Calculated properties

Crystal; Space group; System; Method; Remark; Result; expt.
monoclinic Ba2La2NiAs4; P21/m; -; r2SCAN; -; "largest atomic moment 0.41 μB; magnetisation 0.00 T; size of the spin polarisation at Fermi level 0.00 %; lead of parallel spins over the best other order -8 meV per magnetic atom"; -
Sr5P2O2; Pbam; -; r2SCAN; -; "density 3.99 g/cm³; energy above competing phases 32 meV/atom; cohesive energy 4.39 eV/atom"; -
orthorhombic YCuZrS4(110) surface; Imma; -; r2SCAN; -; surface energy 0.5 J/m²; -
KGaH4; Pnma; -; HSE06; -; computed band gap 6.2 eV; -
orthorhombic Y2Ni2O5; Pnma; -; r2SCAN+U; -; volume 11 Å³ per atom; -
tetragonal LaNiInRuO6; P4/nmm; -; r2SCAN+U; the magnetic order is undecided; "largest atomic moment 1.69 μB; magnetisation 0.00 T; size of the spin polarisation at Fermi level 0.00 %; lead of parallel spins over the best other order 0.0 meV per magnetic atom"; -
trigonal ZnGa2S4(21-30) surface; P-3m1; -; r2SCAN; -; surface energy 0.2 J/m²; -
CuSc2TeO6; P-1; -; r2SCAN+rVV10; -; computed least direct gap 0.24 eV; -
tetragonal YMnCoSi2; I-4m2; -; r2SCAN; -; energy of formation -0.7 eV per atom; -
orthorhombic Ho2CrO5; Pnma; -; r2SCANh; 4f levels left out; computed least direct gap 2.25 eV; -
orthorhombic RePdP2; Pnma; -; r2SCAN+rVV10; -; volume 16 Å³ per atom; -
anti-K2NiF4-type Ca4Sb2O; -; -; r2SCAN+rVV10; -; energy of formation -1.9 eV per atom; -
cubic SrVO3; -; double counting: following, bands: r2scan, kelvin: 600; r2SCAN+DMFT at 600 K, paramagnetic; -; "paramagnet's gap by DMFT 0.0 eV; paramagnet's largest lasting local moment along one axis by DMFT 0.39 μB; largest instantaneous local moment along one axis by DMFT 1.56 μB"; -
C14 HfFe2(21-30) surface; P63/mmc; -; r2SCAN; -; surface energy 2.7 J/m²; -
orthorhombic LaO(O2); Cmcm; -; r2SCAN; -; volume 13 Å³ per atom; -
tetragonal MgTe; P42/mmc; -; HSE06; -; computed band gap 0.7 eV; MgTe (phase not stated): band gap = 3.5 eV (approximate)
Cu2CoGeS4; I-42m; -; HSEsol; -; net moment 0.0 μB per atom; -
hexagonal Na2WO4; P63/mmc; -; r2SCANh; -; computed band gap 6.3 eV; -
monoclinic Ca5Nb3O12; P21/c; -; r2SCAN; -; "density 4.38 g/cm³; energy above competing phases 25 meV/atom; cohesive energy 6.38 eV/atom"; -
monoclinic Bi2PtO6; P21/c; -; r2SCAN+rVV10; -; energy of formation -1.0 eV per atom; -
tetragonal SrMo2O4; I41/amd; -; r2SCAN+U; -; volume 14 Å³ per atom; -
triclinic NiV11O18; P1; -; HSE06; -; net moment 0.1 μB per atom; -
cubic Ti3MoFe4; Im-3m; double counting: fixed, bands: pbesol, kelvin: 600; PBEsol+DMFT at 600 K with a fixed double counting, paramagnetic; -; "paramagnet's gap by DMFT 0.0 eV; mass enhancement by DMFT 1.82; electronic heat capacity coefficient γ by DMFT, per formula unit 55.8 mJ/(mol K²); paramagnet's largest lasting local moment along one axis by DMFT 0.61 μB; largest instantaneous local moment along one axis by DMFT 1.82 μB"; -
CaBi2SiO6; Cmc21; -; r2SCAN+rVV10; -; net moment 0.0 μB per atom; -
MnCu2; I4/mmm; -; OFR2; -; "density 8.26 g/cm³; states at Fermi level 0.29 per eV per atom"; -
monoclinic Cr2W2O9; P21/c; -; r2SCAN; -; energy of formation -2.2 eV per atom; -
monoclinic Sr2NbMoO6; P21/c; -; HSE06; -; "computed least direct gap 1.66 eV; density 5.92 g/cm³; energy above competing phases -5 meV/atom"; -
cubic La3Rh3Sb4(211) surface; I-43d; -; r2SCAN; -; surface energy 0.9 J/m²; -
monoclinic ScWAs3; Cm; -; r2SCAN+rVV10; -; energy of formation -0.6 eV per atom; -
PdTe; P42/mmc; -; r2SCAN; -; net moment 0.0 μB per atom; -
monoclinic AlP3O6N2; C2; -; r2SCAN+rVV10; -; computed band gap 5.8 eV; -
triclinic NiNbF8; P-1; -; r2SCAN+U+rVV10; -; volume 13 Å³ per atom; -